Task: estimate the HSE06 hybrid DFT result for Be on Zr's site in ZrSiO4 in I41/amd.
Answer: nearest-neighbour Be–O distance, charge state -2 1.56 angstrom and magnitude of the Be displacement from its lattice site for defect charge -2 1.14 angstrom

Q: What does r2SCAN meta-GGA give for Be on Hf's site in HfZrO4 in P21 (an ordered alloy) (remark: this charge state isn't settled)?
A: The nearest-neighbour Be–O distance, charge state +4 is 1.60 angstrom, the magnitude of the Be displacement from its lattice site for defect charge +4 is 0.84 angstrom, the nearest-neighbour Be–O distance, charge state +2 is 1.67 angstrom, the magnitude of the Be displacement from its lattice site for defect charge +2 is 0.73 angstrom, the nearest-neighbour Be–O distance, charge state +1 is 1.60 angstrom and the magnitude of the Be displacement from its lattice site for defect charge +1 is 0.95 angstrom.